Within DFT (r2SCAN), Si_Ti in a-Ti47N33O20 (mean value over the sites sampled) (remark: not checked against measurements; a learned potential made the glass; only 1 site gave a value; sites were chosen for an easy hop of the host's atom) is found to have a binding energy with an adjacent titanium vacancy, positive when binding is favorable of 0.53 eV and a difference in vacancy-mediated diffusion activation energy from Ti self-diffusion, taken as barrier difference less vacancy binding energy of -1.01 eV.